Computed values

## LaYO<sub>3</sub>(10-11) surface (space group No. 191), 16.2 Å thick film
r2SCAN meta-GGA results
valence band maximum below the vacuum level: 4.07 eV

## Na<sub>3</sub>Sr<sub>3</sub>Sb<sub>2</sub>Bi, (10-10) surface slab, approximately 14 Å thick, indexed in the ordered unit cell, with Ca on the outermost Sr sites
HISS results
valence band maximum below the vacuum level: 3.55 eV

## CdI2-type VBr<sub>2</sub> (space group No. 164), two-dimensional crystal, thickness of 2 layers
r2SCAN+D3(BJ) results
remark: not the ground state
valence band maximum below the vacuum level: 5.22 eV

## HgP<sub>2</sub>(001) surface (space group No. 96), 9.8 Å thick film
HSEsol results
valence band maximum below the vacuum level: 5.16 eV

## InAlN2 (space group Pna21), (010) surface, 10.0 Å film
r2SCAN meta-GGA results
valence band maximum below the vacuum level: 5.66 eV

## orthorhombic TlO<sub>4</sub>Cl(001) surface, 3.7 Å thick film
GGA-PBEsol results
valence band maximum below the vacuum level: 7.29 eV

## SrSn<sub>2</sub>Te<sub>3</sub>(100) surface (space group No. 71), 9.1 Å thick film
BEEF-vdW results
valence band maximum below the vacuum level: 4.43 eV

## Ca<sub>3</sub>N<sub>2</sub>(100) surface (space group No. 12), 19.4 Å thick film
GGA-PBEsol results
valence band maximum below the vacuum level: 2.59 eV